DFT results

compound; symmetry; case; theory; remark; result
monoclinic ordered HfS0.5Se1.5; P2/m; 2D sheet, 1-layer-thick film; LDA; doubtful: it includes the strain energy of another functional's geometry; formation energy -1.41 eV per atom
CaYSe2; P4/mmm; -; HSE; -; "density of states within about 0.4 eV of the Fermi energy 0.267 states/eV per atom; Voigt–Reuss–Hill shear modulus 42.95 GPa; Hill Young's modulus E_H 106.4 GPa; elastic modulus C11 120.5 GPa; elastic modulus C12 65.78 GPa; elastic modulus C13 18.96 GPa"
PtNi2CuAl2; P4mm; -; GGA-PBEsol; without LO-TO splitting; highest-frequency Γ mode without LO–TO splitting 346 cm^-1
rhombohedral Ta2VC2; R-3m; -; GGA-PBEsol; -; formation energy -0.60 eV per atom
monoclinic SbTe5; P2/m; neutral vacant Te site (next to 6 Te), 48-atom simulation cell; r²SCAN; -; density of states within about 0.4 eV of the Fermi energy 0.430 states/eV per atom
monoclinic Ge7SSe2Te4; Cm; neutral Se-on-Te antisite (site 3 of 4), 42-atom simulation cell; GGA-PBEsol; -; "calculated largest eigenvalue gap in the neighborhood of the Fermi level 0.354 eV; calculated energy gap between occupied and unoccupied states 0.354 eV"
orthorhombic RbSrCl3; Pnma; (001) face, 11.4-Å-thick slab; HSE; -; calculated minimum direct band gap 5.880 eV
hexagonal HNiOCl; P6_3mc; (11-20) face, 6.6-Å-thick slab; GGA-PBEsol; -; magnetic moment 0.50 μB per atom
rhombohedral RbKPb2I6; R3; neutral interstitial K, 30-atom simulation cell; rMS-RPBEl; doubtful; "net spin magnetisation per cell 0.334 μ_B; largest single-site spin moment (m_max) 0.028 μ_B"
tetragonal AgZnPO4; I-4; substitutional Sb impurity at the P site, site fraction 1/5; AM05; doubtful: it includes the strain energy of another functional's geometry; energy of substitution 4.89 eV
orthorhombic Zr3MoSi2; Pmc2_1; neutral vacant Zr site (site 3 of 3), 24-atom supercell, referenced to the pure elements; LDA; doubtful: it includes the strain energy of another functional's geometry; E_f 3.79 eV
tetragonal AuSn5Sb4; I4/mmm; (100) face, 8.5-Å-thick slab; r2SCAN+SOC; doubtful; density of states within about 0.2 eV of the Fermi energy 0.438 states/eV per atom
tetragonal Rh2NiGa3; P4/mmm; substitutional Sn impurity at the Ga site (14-fold site), site fraction 1/12; r²SCAN; -; density of states within about 0.4 eV of the Fermi energy 0.432 states/eV per atom
Ag5Cu4; C2/m; Mg substituting for Ag (site 2 of 3), 1 in 20; HSE; -; density of states within about 0.4 eV of the Fermi energy 0.240 states/eV per atom
monoclinic SnGePb3Si3; Cm; -; PET-OMAD-S (machine-learned potential); -; "Voigt–Reuss–Hill shear modulus 19.02 GPa; Hill Young's modulus E_H 50.20 GPa; frequency of the highest optical mode at Γ in the computed cell 381.9 cm^-1; Hill-averaged Poisson ratio 0.320; v_L (polycrystal) 3.353 km s⁻¹; transverse sound velocity v_t of the polycrystalline aggregate 1.725 km s⁻¹"
orthorhombic Pb4SnSe2Te3; Imm2; -; HSE; -; "a-axis lattice constant 4.478 Å; cell length b 6.384 Å; c-axis lattice parameter 22.48 Å"
monoclinic ordered Ba0.5Sr1.5Cu; C2/m; -; r²SCAN; -; shortest interatomic distance 2.464 Å
rhombohedral Be3Nb; R-3m; substitutional vanadium impurity at the Nb site (16-fold site), site fraction 1/12; HISS; -; density of states within about 0.4 eV of the Fermi energy 0.209 states/eV per atom
MgMoF6; C2/m; sheet, 2 layers; HLE16; -; calculated energy band gap 0.28 eV
orthorhombic Na5InO4; Pmmn; (010) face, 15.2-Å-thick slab; HISS; -; E_vac − E_CBM 1.55 eV
cubic ordered Mg0.75Cd0.25S; P-43m; substitutional Tl impurity at the Cd site, site fraction 1/8; GGA-PBEsol; doubtful: the moment doesn't fit the electron count, so bands are partly filled on this k-mesh; "net spin magnetisation per cell 0.750 μ_B; largest single-site spin moment (m_max) 0.155 μ_B"
Y2ScN3; P-3m1; -; PET-MAD-S 1.6 (machine-learned potential); -; bulk modulus B_0 156 GPa
SrHf14Si9; P1; far pair; HSE; doubtful: it includes the strain energy of another functional's geometry; energy change ΔE on forming the pair from isolated defects 0.986 eV
monoclinic Ge8SSe5Te2; Pm; -; SCAN; -; "calculated largest eigenvalue gap in the neighborhood of the Fermi level 0.892 eV; calculated energy gap between occupied and unoccupied states 0.892 eV"